compound & system & theory & remark & core-level Si 2p3/2 binding-energy shift (relative to Si bonded to C and 3 Cl in gaseous Si(nPr)Cl3) [eV] \\
\hline
(101) face of alpha-cristobalite SiO$_{2}$ carrying 4.9 hydroxyls per square nanometre as single silanols & Si atom (in C3H7ClSi; bonded to C and Cl, and to O of the surface) of the adsorbed product of the step O-Si(nPr)Cl2* + H → O-Si(nPr)Cl* + HCl (earlier: Si(nPr)Cl3 binds at O-H and loses Cl as HCl), coverage 0.61 × 10¹⁴ cm⁻² & HSE06 ΔSCF on r2SCAN+rVV10 geometries & not checked against measurements; the product may have lower forms & -1.19 \\